* Ga2SeS (space group P-6m2): r2SCAN+D3(BJ) calculated minimum direct band gap 1.518 eV
* WSSe, atomically thin sheet: GFN1-xTB (tight binding) average electron effective mass 0.43 m_0
* Al5Cu3AuAg (space group Cm), (100)-plane biaxial strain: -3%: PBE near-Fermi-level density of states (DOS, window half-width ≈ 0.2 eV) 0.223 states/eV per atom, strain energy per atom 18.16 meV per atom, half-trace of the in-plane stress tensor (compression negative) -6.441 GPa
* Pd2Co3Ge2Si3 (space group Cmmm), with the lattice vectors of Ru3Pd2Ge2Si3: PBEsol mean nearest-neighbour distance 2.498 Å, mean Co-site bond distance (CN = 8) 2.528 Å